Computed values

Q: What does HSE06 on r2SCAN geometries give for an O atom (bonded to 2 In, 1 Ga and 1 Zn at 2.01 to 2.11 Å) in amorphous In-Ga-Zn-O (In:Ga:Zn = 3:2:1) (defect-free, quenched sample 7) (remark: such values missed their lab check; a learned potential made the glass)?
A: The nuclear quadrupole coupling constant C_Q of ¹⁷O is 2.60 MHz.

Task: estimate the HSE06 on r2SCAN geometries result for an O atom (bonded to 2 In and 1 Zn; to 2 In and 2 Zn without the defect; 3.99 Å from the defect) at an O vacancy (charge +2; the missing O was bonded to 3 In and 1 Zn; nearest metals In at 2.3 Å, In at 2.3 Å, In at 2.6 Å, Zn at 2.7 Å and In at 3.3 Å) in amorphous In-Zn-O with In:Zn = 2:1 (remark: such values missed their lab check; a learned potential made the glass; includes a lasting rearrangement of the glass).
Answer: nuclear quadrupole coupling constant C_Q of ¹⁷O 5.37 MHz

Q: What does r2SCAN give for an O atom (bonded to 1 In and 2 Ga at 1.85 to 2.14 Å) in amorphous In-Ga-O with In:Ga = 1:2 (defect-free, quenched sample 3) (remark: such values missed their lab check; a learned potential made the glass)?
A: The nuclear quadrupole coupling constant C_Q of ¹⁷O is 4.30 MHz and the EFG asymmetry parameter η is 0.80.

Task: estimate the r2SCAN result for an O atom (bonded to 1 In, 2 Ga and 1 Zn; 3.43 Å from the defect) at an O vacancy (charge 0; the missing O was bonded to 2 In and 2 Ga; nearest metals Ga at 1.6 Å, In at 2.0 Å, In at 2.2 Å, Ga at 2.2 Å and Zn at 3.5 Å) in amorphous In-Ga-Zn-O (In:Ga:Zn = 2:3:1) (remark: such values missed their lab check; a learned potential made the glass).
Answer: nuclear quadrupole coupling constant C_Q of ¹⁷O -2.86 MHz and EFG asymmetry parameter η 0.55

Task: estimate the HSE06 on r2SCAN geometries result for an O atom (bonded to 3 Ga; 2.55 Å from the defect) at interstitial H (charge -1; as H on metal; nearest metals Ga at 1.7 Å, Ga at 1.8 Å, Ga at 2.8 Å, Ga at 3.0 Å and Ga at 3.6 Å) in amorphous Ga-Zn-O with Ga:Zn = 5:1 (remark: such values missed their lab check; a learned potential made the glass; usually not the lowest form at this charge; includes a lasting rearrangement of the glass).
Answer: nuclear quadrupole coupling constant C_Q of ¹⁷O 4.87 MHz

Task: estimate the r2SCAN result for an O atom (bonded to 1 Ga and 2 Zn; 2.86 Å from the defect) at an O vacancy holding one H (charge +1; as H on metal; the missing O was bonded to 3 Ga; nearest metals Ga at 1.6 Å, Ga at 2.7 Å, Ga at 3.2 Å, Ga at 3.4 Å and Zn at 3.4 Å) in amorphous Ga-Zn-O with Ga:Zn = 2:1 (remark: such values missed their lab check; a learned potential made the glass; the sign means little, as η is near 1).
Answer: nuclear quadrupole coupling constant C_Q of ¹⁷O 4.85 MHz and EFG asymmetry parameter η 0.96

Task: estimate the r2SCAN result for an O atom (bonded to 2 In and 2 Ga; 3.33 Å from the defect) at an O vacancy holding one H (charge +1; as H on metal; the missing O was bonded to 4 In; nearest metals In at 2.1 Å, In at 2.1 Å, In at 2.4 Å, In at 2.5 Å and Ga at 3.4 Å) in amorphous In-Ga-O with In:Ga = 2:1 (remark: such values missed their lab check; a learned potential made the glass).
Answer: nuclear quadrupole coupling constant C_Q of ¹⁷O 3.46 MHz and EFG asymmetry parameter η 0.81